RPBE predicts that Cu diffusion along the Σ11 symmetric tilt grain boundary of fcc Al with boundary plane (332) and tilt axis [1-10] (remark: the same calculation in r2SCAN missed its lab check) has an E(substitutional Cu) − E(most stable Cu state there) of 0.17 eV, a relative stability of the Cu_Al–V_Al pair (energy above the most stable Cu state there) of 0.43 eV and an E(Cu interstitial or interstitialcy) − E(most stable Cu state there) of 0.00 eV.